Simulation summary

| crystal | space group | theory | remark | result |
|---|---|---|---|---|
| BeZn2STeSe | C2 | PET-MAD-S 1.6 (machine-learned potential) | - | GH 35.57 GPa; modulus of elasticity (Hill average) 89.94 GPa; highest Gamma-point phonon wavenumber of the calculated cell 509.6 1/cm; excess enthalpy over a mechanical mixture of Imm2 BeZn2SSe2 and Imm2 BeZn2STe2 9.289 meV atom⁻¹; Poisson's ratio (Voigt–Reuss–Hill average) 0.264; polycrystalline longitudinal sound velocity 4.770 km/s |
| Ba2InPO6 | Fm-3m | DFT-LDA | - | theoretical direct gap Eg,dir 0.833 eV |
| rhombohedral BaPdCuAl | R3m, no. 160 | r2SCAN meta-GGA | - | V/N 24.0 Å³/atom |
| monoclinic Cs2BaCd2O4 | C2/m, no. 12 | DD-RSH-CAM | - | theoretical energy band gap 4.15 eV |
| BaSr2Cd | I4/mmm | HSE06 hybrid DFT | - | average DOS within approximately ±0.2 eV of the Fermi level 0.847 states/eV per atom; GH 9.78 GPa; modulus of elasticity (Hill average) 23.92 GPa; elastic constant C11 26.61 GPa; elastic constant C12 7.55 GPa; elastic constant C13 9.65 GPa |
| tetragonal Mg2YZn3 | P4/mmm, no. 123 | HSE06 hybrid DFT | - | V/N 19.6 Å³/atom |
| triclinic La2YScO6 | P1, no. 1 | DFT (PBEsol) | without LO-TO splitting | maximum zone-center phonon frequency (no LO-TO splitting) 584 1/cm |
| RuRh3 | P4/mmm | r2SCAN meta-GGA | - | ρ 12.45 g/cc; average nearest-neighbor distance 2.668 angstrom; length of lattice vector a 2.680 angstrom; lattice parameter c 7.609 angstrom; average of the 12 shortest interatomic distances from the Ru site 2.669 angstrom |
| tetragonal Ti4V | I4/m, no. 87 | AM05 | doubtful: it includes the strain energy of another functional's geometry | formation energy from the elements 0.08 eV/atom |
| Mo3Cu | P2/m | r2SCAN meta-GGA | - | average of the 14 shortest interatomic distances from the Cu site 2.851 angstrom |
| tetragonal Mn4Pt3Ni | P4/mmm, no. 123 | r2SCAN meta-GGA | - | lowest zone-center optical phonon frequency (negative if imaginary) 62.73 1/cm |
| trigonal ordered Hf0.5Ti1.5Zn | P-3m1, no. 164 | PBEsol+SOC | doubtful | magnetic moment 0.15 μB/atom |